At the r2SCAN meta-GGA level, Zr2PS2 (R-3m) shows a D<sub>calc</sub> of 4.24 g/cc, an energy above the convex hull of competing phases of 30 meV/atom, a cohesive energy E<sub>c</sub> of 5.80 eV atom⁻¹ and a total density of states (TDOS) at E<sub>F</sub> of 0.35 per eV per atom. At the an optimally tuned hybrid (PBE-based) level, orthorhombic Ca<sub>5</sub>Ga<sub>6</sub>O<sub>14</sub> (Cmc2<sub>1</sub>) shows a tuned percentage of short-range HF exchange of 28.8 % and a ⟨r²⟩ − ⟨r⟩² of the Wannier function used for tuning of 1.08 Å². At the Meep, on PBEsol level, orthorhombic Sc<sub>4</sub>ZnS<sub>2</sub> (Cmcm) (gap: HSE06) shows a mask's best-focus shift between two pitches of 6.9 nm and a contrast for dense lines and spaces on the mask of 96.4 %. According to DFT (PBEsol), cubic CrSi (P2<sub>1</sub>3) has a D<sub>calc</sub> of 5.65 g/cc, an energy above the convex hull of competing phases of 81 meV/atom and a total density of states (TDOS) at E<sub>F</sub> of 1.07 per eV per atom. Experiment gives it a density of 5.38 g/cm³ (B20).